Relaxed structures from a DFT study of the C vacancy at the Si core of the 90° Shockley partial in SiC (F-43m)

They can include metastable forms and reference structures, such as a clean host or a free molecule. Learned potentials proposed many of the starting structures, and made any amorphous part.

The defect in the dipole's cell (C287Si288, charge -1, net moment 1 μB), relaxed in r2SCAN:
575
Lattice="15.0888 -15.1411 0.0158 16.9147 15.1411 -0.0209 0 0 12.3218" pbc="T T T"
C 12.057 -10.411 0.013
Si 13.841 -9.775 0.01
C 8.441 -7.877 0.023
C 13.824 -7.88 0.012
Si 15.609 -7.253 0.008
Si 10.234 -7.221 0.02
C 15.643 -5.362 0.011
C 20.927 -5.383 0.006
C 10.256 -5.298 0.022
Si 22.699 -4.786 0.022
Si 6.6 -4.688 0.019
Si 12.076 -4.696 0.022
Si 17.43 -4.736 0.006
C 22.752 -2.9 0.024
C 27.845 -2.913 0.006
C 6.523 -2.799 0.011
C 12.168 -2.803 0.032
C 17.534 -2.846 0.005
Si 2.872 -2.198 0.006
Si 14.012 -2.189 0.02
C 2.621 -0.31 0.018
C 14.267 -0.306 0.024
Si 16.074 0.324 0.002
C 16.274 2.212 0.002
C 27.272 2.161 0.005
Si 18.075 2.842 -0.003
Si 29.049 2.833 -0.007
Si 12.822 2.902 0.002
C 18.152 4.733 0.002
C 23.549 4.683 0.031
C 12.868 4.771 0.005
Si 25.352 5.336 0.008
Si 14.628 5.38 0.003
Si 19.948 5.354 0.007
C 9.34 7.25 -0.007
C 14.636 7.259 0.006
C 19.965 7.252 0.004
Si 11.104 7.856 0.018
Si 16.399 7.889 0
Si 21.755 7.888 0.01
C 11.081 9.72 0.047
C 16.361 9.776 -0.004
C 21.729 9.789 -0.001
Si 12.827 10.359 0.005
Si 18.125 10.409 -0.007
C 18.027 12.298 -0.019
Si 10.891 0.508 0.134
Si 23.544 2.757 0.066
Si 24.522 -2.322 0.17
C 25.057 -0.497 0.605
Si 8.798 0.534 1.153
C 26.592 -0.49 1.315
C 8.461 2.362 1.428
C 13.058 -12.933 1.545
Si 14.823 -12.295 1.547
C 14.743 -10.405 1.548
C 20.041 -10.378 1.527
Si 16.513 -9.773 1.545
C 16.493 -7.885 1.546
C 21.779 -7.886 1.537
Si 18.265 -7.255 1.544
Si 23.547 -7.293 1.549
C 18.292 -5.372 1.545
Si 20.066 -4.756 1.546
C 20.148 -2.871 1.541
C 9.356 -2.632 1.538
Si 16.687 -2.205 1.544
C 22.17 -0.382 1.49
C 16.928 -0.318 1.531
Si 3.498 0.335 1.549
Si 18.753 0.309 1.501
Si 30.18 0.314 1.509
C 3.277 2.223 1.525
C 13.643 2.228 1.546
C 18.958 2.198 1.53
Si 20.792 2.803 1.535
Si 5.009 2.888 1.509
Si 15.419 2.85 1.543
Si 10.205 2.974 1.514
C 15.494 4.739 1.543
C 20.845 4.707 1.544
C 26.245 4.669 1.541
C 10.224 4.819 1.531
Si 6.708 5.392 1.506
Si 11.992 5.391 1.544
Si 17.272 5.367 1.542
C 17.287 7.258 1.542
Si 13.748 7.879 1.547
Si 19.067 7.887 1.542
C 13.714 9.755 1.548
C 19.033 9.782 1.536
Si 15.462 10.398 1.536
Si 20.813 10.421 1.538
C 15.371 12.284 1.523
Si 17.111 12.931 1.521
C 16.894 14.823 1.513
Si 11.132 -9.798 1.554
C 11.128 -7.881 1.554
Si 7.543 -7.226 1.565
Si 12.928 -7.247 1.553
C 23.542 -5.443 1.558
C 7.54 -5.297 1.558
C 12.961 -5.346 1.558
Si 25.291 -4.836 1.625
Si 14.766 -4.726 1.553
Si 9.344 -4.611 1.553
C 3.81 -2.824 1.551
C 14.87 -2.834 1.557
Si 21.922 -2.273 1.554
Si 26.965 -2.326 1.554
Si 5.595 -2.167 1.567
Si 11.292 -2.115 1.567
C 5.34 -0.276 1.575
C 11.687 -0.27 1.63
Si 13.455 0.338 1.584
Si 26.272 2.73 1.552
Si 22.653 5.328 1.569
C 22.664 7.249 1.553
C 11.991 7.254 1.555
C 25.262 -2.992 1.715
C 24.384 2.108 1.657
Si 23.919 0.233 1.869
C 29.282 -0.333 3.008
Si 21.337 0.267 3.02
Si 27.405 0.268 2.963
C 5.868 2.315 3.05
Si 7.623 2.917 3.015
C 7.591 4.788 3.04
C 15.726 -12.927 3.084
Si 17.481 -12.292 3.083
C 12.053 -10.419 3.09
C 17.402 -10.406 3.082
Si 13.837 -9.78 3.087
Si 19.16 -9.77 3.076
C 8.44 -7.885 3.101
C 13.823 -7.884 3.09
C 19.135 -7.894 3.081
Si 15.608 -7.255 3.087
Si 20.899 -7.28 3.079
Si 10.232 -7.223 3.091
C 15.643 -5.365 3.089
C 20.904 -5.419 3.085
C 10.25 -5.297 3.088
Si 22.669 -4.847 3.092
Si 6.619 -4.671 3.102
Si 12.071 -4.693 3.098
Si 17.429 -4.737 3.085
C 22.675 -3.019 3.09
C 27.848 -2.899 3.102
C 6.557 -2.766 3.103
C 12.151 -2.798 3.11
C 17.531 -2.849 3.084
Si 2.868 -2.203 3.087
Si 14.007 -2.187 3.099
Si 19.321 -2.225 3.079
C 2.64 -0.311 3.075
C 14.282 -0.305 3.116
C 19.543 -0.337 3.058
Si 0.838 0.322 3.065
Si 16.089 0.323 3.088
Si 6.133 0.466 3.126
Si 10.724 0.457 3.117
C 16.281 2.211 3.08
C 21.657 2.155 3.098
C 27.246 2.166 3.065
C 11.031 2.309 3.058
Si 18.081 2.838 3.075
Si 29.037 2.822 3.059
Si 12.793 2.877 3.078
C 18.155 4.731 3.08
C 23.545 4.68 3.131
C 12.854 4.755 3.084
Si 25.352 5.33 3.089
Si 9.346 5.403 3.073
Si 14.62 5.371 3.083
Si 19.951 5.352 3.084
C 9.339 7.258 3.081
C 14.631 7.252 3.086
C 19.967 7.252 3.082
Si 11.107 7.851 3.102
Si 16.395 7.885 3.082
Si 21.759 7.891 3.089
C 11.091 9.704 3.129
C 16.358 9.773 3.077
C 21.737 9.796 3.08
Si 12.826 10.362 3.094
Si 18.122 10.406 3.074
C 18.024 12.295 3.063
Si 14.466 12.919 3.055
Si 8.42 -2.077 3.165
Si 23.532 2.757 3.186
Si 24.355 -2.347 3.268
C 23.843 -0.513 3.733
Si 8.361 0.215 4.031
C 22.302 -0.503 4.405
C 26.734 -0.378 4.547
C 8.475 2.252 4.519
C 13.044 -12.936 4.62
Si 14.818 -12.3 4.622
C 14.738 -10.409 4.627
C 20.042 -10.379 4.618
Si 11.15 -9.778 4.632
Si 16.51 -9.776 4.623
C 11.138 -7.872 4.629
C 16.49 -7.888 4.626
C 21.781 -7.886 4.618
Si 18.261 -7.259 4.62
Si 23.547 -7.284 4.637
Si 7.54 -7.237 4.644
Si 12.933 -7.244 4.629
C 18.286 -5.378 4.625
C 23.544 -5.427 4.645
C 7.539 -5.319 4.641
C 12.967 -5.349 4.63
Si 20.059 -4.77 4.623
Si 9.358 -4.671 4.646
Si 14.77 -4.727 4.629
C 20.133 -2.894 4.622
C 3.797 -2.838 4.629
C 14.878 -2.839 4.629
Si 21.904 -2.33 4.612
Si 26.959 -2.27 4.632
Si 5.569 -2.171 4.625
Si 16.69 -2.205 4.624
C 5.251 -0.29 4.617
C 16.932 -0.319 4.622
Si 3.477 0.331 4.614
Si 13.41 0.341 4.644
Si 18.735 0.313 4.604
Si 30.16 0.311 4.567
C 3.278 2.223 4.606
C 13.634 2.226 4.621
C 18.946 2.202 4.619
Si 15.417 2.846 4.619
Si 20.772 2.817 4.623
Si 26.341 2.809 4.638
Si 5.013 2.885 4.599
Si 10.188 2.916 4.597
C 15.492 4.737 4.622
C 20.837 4.716 4.629
C 26.28 4.712 4.624
C 10.22 4.784 4.611
Si 6.712 5.387 4.586
Si 11.985 5.377 4.627
Si 17.272 5.364 4.621
C 11.988 7.244 4.639
C 22.659 7.25 4.634
C 17.286 7.255 4.621
Si 13.747 7.872 4.628
Si 19.066 7.883 4.622
C 13.716 9.747 4.628
C 19.03 9.776 4.616
Si 15.462 10.399 4.616
Si 20.809 10.413 4.617
C 15.37 12.289 4.601
Si 17.112 12.933 4.6
C 16.896 14.825 4.576
Si 25.3 -4.825 4.684
C 25.277 -2.972 4.74
C 9.39 -2.778 4.666
Si 11.268 -2.146 4.659
C 11.551 -0.257 4.685
C 24.558 2.142 4.742
Si 22.645 5.337 4.652
Si 24.988 0.26 4.954
C 7.868 -0.315 5.956
Si 21.509 0.258 6.05
Si 8.323 -2.149 6.13
C 19.63 -0.339 6.104
C 29.364 -0.337 6.122
Si 0.833 0.322 6.149
Si 6.12 0.346 6.132
Si 27.57 0.266 6.08
C 5.894 2.241 6.127
C 21.688 2.156 6.139
Si 7.619 2.889 6.06
C 7.589 4.769 6.115
Si 9.345 5.387 6.145
C 18.03 12.3 6.146
Si 14.472 12.91 6.142
C 15.721 -12.927 6.161
Si 17.476 -12.291 6.158
C 12.056 -10.413 6.173
C 17.402 -10.401 6.16
Si 13.84 -9.776 6.17
Si 19.158 -9.753 6.15
C 8.441 -7.887 6.184
C 13.823 -7.881 6.171
C 19.14 -7.875 6.159
Si 15.608 -7.253 6.168
Si 20.909 -7.26 6.157
Si 10.24 -7.244 6.176
C 15.642 -5.362 6.171
C 20.927 -5.383 6.166
C 10.27 -5.343 6.171
Si 22.699 -4.787 6.183
Si 6.598 -4.703 6.177
Si 12.081 -4.711 6.171
Si 17.429 -4.735 6.166
C 22.751 -2.9 6.186
C 27.845 -2.913 6.168
C 6.521 -2.82 6.172
C 12.183 -2.818 6.169
C 17.534 -2.845 6.165
Si 2.877 -2.199 6.169
Si 14.021 -2.192 6.168
Si 19.332 -2.222 6.154
C 2.647 -0.309 6.163
C 14.285 -0.309 6.164
Si 16.083 0.323 6.154
C 16.276 2.212 6.161
C 27.271 2.16 6.166
C 11.078 2.357 6.152
Si 18.076 2.841 6.157
Si 23.543 2.756 6.228
Si 29.049 2.832 6.153
Si 12.824 2.903 6.161
C 18.152 4.732 6.163
C 23.548 4.679 6.192
C 12.87 4.771 6.167
Si 25.351 5.331 6.169
Si 14.629 5.381 6.164
Si 19.947 5.353 6.167
C 9.34 7.245 6.158
C 19.963 7.25 6.165
C 14.636 7.259 6.168
Si 11.103 7.854 6.181
Si 16.399 7.89 6.162
Si 21.753 7.884 6.17
C 11.081 9.718 6.209
C 16.361 9.777 6.158
C 21.726 9.782 6.161
Si 12.826 10.358 6.167
Si 18.126 10.41 6.155
Si 24.521 -2.322 6.331
Si 10.913 0.51 6.297
C 25.056 -0.498 6.767
Si 8.818 0.497 7.315
C 26.592 -0.491 7.476
C 9.413 -2.747 7.643
C 8.456 2.314 7.616
C 13.059 -12.932 7.704
Si 14.824 -12.295 7.704
C 14.742 -10.404 7.708
C 20.037 -10.372 7.679
Si 11.134 -9.802 7.718
Si 16.512 -9.773 7.702
C 11.13 -7.889 7.719
C 16.492 -7.885 7.706
C 21.778 -7.887 7.692
Si 18.264 -7.254 7.701
Si 23.546 -7.293 7.709
Si 7.544 -7.231 7.726
Si 12.928 -7.25 7.715
C 18.29 -5.37 7.705
C 23.541 -5.444 7.72
C 7.548 -5.303 7.717
C 12.962 -5.348 7.718
Si 20.065 -4.755 7.706
Si 9.368 -4.665 7.687
Si 14.767 -4.726 7.713
C 20.146 -2.87 7.702
C 3.825 -2.815 7.716
C 14.872 -2.833 7.715
Si 21.921 -2.272 7.715
Si 26.964 -2.327 7.715
Si 16.689 -2.204 7.704
Si 5.615 -2.144 7.722
Si 11.331 -2.149 7.7
C 22.169 -0.382 7.652
C 5.349 -0.258 7.732
C 16.931 -0.317 7.69
Si 3.503 0.34 7.701
Si 13.496 0.33 7.722
Si 18.755 0.31 7.662
Si 30.183 0.315 7.666
C 3.271 2.225 7.68
C 13.649 2.223 7.704
C 18.959 2.198 7.691
Si 26.272 2.729 7.714
Si 20.793 2.804 7.696
Si 4.999 2.895 7.654
Si 10.201 2.945 7.681
Si 15.423 2.851 7.704
C 15.496 4.739 7.705
C 20.845 4.708 7.706
C 26.245 4.666 7.703
C 10.222 4.798 7.697
Si 22.653 5.328 7.731
Si 6.705 5.391 7.652
Si 11.989 5.382 7.705
Si 17.273 5.369 7.703
C 11.989 7.247 7.718
C 22.666 7.25 7.714
C 17.289 7.26 7.703
Si 13.747 7.875 7.708
Si 19.07 7.891 7.703
C 13.713 9.753 7.71
C 19.039 9.787 7.698
Si 15.462 10.398 7.698
Si 20.821 10.431 7.698
C 15.371 12.284 7.684
Si 17.112 12.932 7.682
C 16.899 14.824 7.666
Si 25.29 -4.836 7.786
C 11.757 -0.298 7.752
C 24.384 2.107 7.819
C 25.262 -2.992 7.876
Si 23.918 0.233 8.031
C 9.105 -0.277 9.05
Si 27.406 0.268 9.123
C 15.722 -12.926 9.243
Si 17.475 -12.289 9.241
C 17.4 -10.404 9.241
Si 13.838 -9.779 9.249
Si 19.157 -9.765 9.231
C 19.134 -7.891 9.239
Si 15.608 -7.255 9.248
Si 20.897 -7.276 9.235
C 20.903 -5.417 9.244
Si 17.428 -4.736 9.247
C 17.528 -2.847 9.246
Si 2.87 -2.198 9.245
Si 19.32 -2.225 9.241
Si 8.604 -2.099 9.204
C 2.63 -0.307 9.228
C 19.541 -0.336 9.221
C 29.284 -0.333 9.167
Si 0.832 0.323 9.22
Si 21.336 0.268 9.182
C 11.018 2.242 9.22
C 16.285 2.213 9.242
C 27.247 2.166 9.226
C 5.825 2.354 9.211
Si 18.084 2.841 9.236
Si 29.038 2.822 9.221
Si 7.582 2.948 9.155
Si 12.789 2.857 9.238
C 12.847 4.739 9.245
C 18.159 4.735 9.241
C 7.581 4.805 9.193
Si 9.343 5.4 9.23
Si 14.617 5.365 9.244
Si 19.955 5.358 9.245
C 14.629 7.247 9.247
C 9.338 7.256 9.241
C 19.976 7.264 9.243
Si 16.395 7.884 9.243
Si 21.771 7.906 9.249
C 16.359 9.772 9.238
C 21.761 9.828 9.239
Si 18.124 10.408 9.235
C 18.026 12.297 9.223
Si 14.466 12.919 9.215
C 12.053 -10.419 9.254
C 8.441 -7.884 9.264
C 13.823 -7.883 9.253
Si 10.236 -7.226 9.257
C 15.642 -5.363 9.252
C 10.254 -5.302 9.253
Si 22.668 -4.845 9.252
Si 12.075 -4.697 9.261
Si 6.652 -4.634 9.259
C 22.674 -3.018 9.251
C 27.848 -2.899 9.262
C 12.16 -2.801 9.272
C 6.646 -2.67 9.255
Si 14.015 -2.186 9.26
C 14.294 -0.303 9.279
Si 16.098 0.324 9.251
Si 10.866 0.35 9.254
Si 6.022 0.5 9.337
C 21.657 2.156 9.259
Si 23.533 2.758 9.348
C 23.546 4.681 9.292
Si 25.353 5.331 9.251
Si 11.106 7.849 9.262
C 11.09 9.703 9.29
Si 12.826 10.361 9.255
Si 24.355 -2.346 9.429
C 23.843 -0.512 9.894
Si 8.107 0.521 10.383
C 22.302 -0.502 10.567
C 26.735 -0.377 10.707
Si 30.159 0.312 10.728
C 8.438 2.33 10.689
Si 6.701 5.404 10.743
C 16.894 14.826 10.736
C 13.044 -12.936 10.782
Si 14.817 -12.3 10.784
C 14.739 -10.408 10.789
C 20.033 -10.364 10.782
Si 11.151 -9.774 10.797
Si 16.511 -9.776 10.785
C 11.137 -7.863 10.798
C 16.49 -7.888 10.788
C 21.778 -7.876 10.776
Si 18.262 -7.259 10.782
Si 23.546 -7.28 10.795
Si 7.543 -7.227 10.803
Si 12.933 -7.24 10.795
C 18.287 -5.378 10.787
C 23.543 -5.425 10.804
C 7.547 -5.298 10.801
C 12.964 -5.342 10.799
Si 20.06 -4.77 10.784
Si 25.3 -4.824 10.844
Si 14.768 -4.724 10.794
Si 9.359 -4.648 10.805
C 20.133 -2.894 10.784
C 3.807 -2.832 10.783
C 14.873 -2.835 10.798
C 9.396 -2.723 10.812
Si 21.904 -2.329 10.773
Si 26.959 -2.269 10.792
Si 16.688 -2.204 10.79
Si 5.579 -2.142 10.786
Si 11.287 -2.142 10.829
C 5.166 -0.281 10.808
C 16.928 -0.317 10.791
Si 3.426 0.333 10.789
Si 13.427 0.343 10.816
Si 18.733 0.314 10.769
C 3.259 2.227 10.771
C 13.637 2.225 10.784
C 18.946 2.204 10.781
Si 15.42 2.848 10.78
Si 20.773 2.819 10.784
Si 26.342 2.81 10.799
Si 4.986 2.906 10.765
Si 10.193 2.905 10.755
C 15.493 4.737 10.783
C 20.839 4.72 10.79
C 26.281 4.714 10.786
C 10.217 4.773 10.766
Si 22.647 5.342 10.812
Si 11.983 5.373 10.786
Si 17.273 5.365 10.782
C 11.987 7.24 10.799
C 17.289 7.256 10.782
C 22.663 7.259 10.794
Si 13.746 7.87 10.788
Si 19.069 7.887 10.782
C 13.715 9.745 10.788
C 19.035 9.78 10.775
Si 15.461 10.398 10.776
Si 20.815 10.423 10.777
C 15.369 12.289 10.761
Si 17.111 12.933 10.759
C 25.277 -2.971 10.9
C 11.58 -0.261 10.858
C 24.559 2.143 10.903
Si 24.989 0.261 11.114
C 7.817 -0.263 12.074
Si 21.509 0.259 12.211
Si 27.57 0.266 12.241
Si 7.592 2.945 12.241
C 15.717 -12.926 12.327
Si 17.471 -12.289 12.327
C 17.401 -10.4 12.326
Si 19.157 -9.75 12.32
C 19.14 -7.874 12.324
Si 20.91 -7.259 12.321
Si 19.332 -2.223 12.316
Si 8.31 -2.096 12.287
C 19.629 -0.339 12.266
C 29.365 -0.336 12.284
Si 0.819 0.321 12.318
Si 6.056 0.357 12.304
C 21.689 2.157 12.3
C 5.88 2.255 12.286
C 11.072 2.355 12.312
C 7.577 4.802 12.273
Si 9.343 5.395 12.303
Si 14.472 12.91 12.303
